First-principles data

Q: What does PBEsol give for a supported Pd_6 cluster on the θ-TaN(0001) surface with a complete NH layer in the next N positions (most stable 3D or vertical isomer) (remark: an idealized termination)?
A: The shortest Pd-Pd distance within the cluster is 2.55 Å, the shortest distance to a surface H atom is 2.02 Å, the net Bader charge on the cluster is 0.10 e, the net Hirshfeld spin moment on the cluster is 0.0 μB and the adhesion energy against the free cluster frozen in this shape (positive if bound) is 2.50 eV.

Q: What does r²SCAN+rVV10 give for a cluster of 4 palladium atoms on a silanized, (101)-oriented α-cristobalite SiO2 substrate with 2.4 trimethylsilyloxy and 2.4 OH groups per square nanometre (energetically preferred flat adsorption geometry) (remark: may include a change of the surface itself; an atom lies within the surface; the flat form isn't level)?
A: The shortest Pd-Pd distance within the cluster is 2.49 Å, the shortest distance to a surface H atom is 2.00 Å, the net Bader charge on the cluster is 0.06 e, the net Hirshfeld spin moment on the cluster is 1.8 μB and the adhesion energy against the free cluster frozen in this shape (positive if bound) is 2.37 eV.